aluminum nitride (AlN), scandium-nitrogen pair (Sc_Al–N_i), charge +2, spin 1/2, about Cs symmetry, nucleus: Al with 4 N at 1.86 to 1.92 Å, 3.37 Å from the atom with the most spin, mean of 2 alike
functional: PBEsol on HSE06 geometries
quadrupole coupling eQVzz/h of ²⁷Al: 4.17 MHz
net spin on the atom (in its Voronoi cell): 0.002 electrons

alpha-Al2O3 (R-3c), C on O's site next to Mg on Al's site, charge 0, spin 1/2, about C1 symmetry, nucleus: Al with 5 O at 1.85 to 1.98 Å and 1 C at 2.05 Å, 2.05 Å from the atom with the most spin
functional: PBEsol on HSE06 geometries
quadrupole coupling eQVzz/h of ²⁷Al: -5.09 MHz
net spin on the atom (in its Voronoi cell): 0.033 electrons